DFT results

At the LAK on r2SCAN geometries level, 4H-SiC (P63mc) doped with 7.6×10²⁰ cm⁻³ Mg (1.56% of the Si sublattice) (ordered array of neutral impurities on quasi-cubic (k) sites, 4 nearest-neighbor C, pure host's r2SCAN lattice, local symmetry 3m, spin-orbit coupling neglected) (remark: not checked against measurements; another form is close in energy, and other methods may prefer it) shows a CBM shift upon doping, with host-core alignment of 0.036 eV, a CBM spectral weight of 99 %, a Mg contribution to the conduction band minimum of 0.3 % and a difference in conduction band edge energy between spin channels (minority minus majority) of 0.000 eV. According to LAK on r2SCAN+rVV10 geometries, 2H-stacked WS$_{2}$ (P63/mmc) in which carbon substitutes for 2.08% of the sulfur atoms (impurity density 7.7×10²⁰ cm⁻³) (non-SOC calculation, bulk layered phase, ordered array of charge-neutral dopants, undoped lattice constants from r2SCAN+rVV10) (remark: not checked against measurements) has a CBM shift upon doping, with host-core alignment of 0.073 eV, a CBM spectral weight of 91 % and a C contribution to the conduction band minimum of 0.4 %.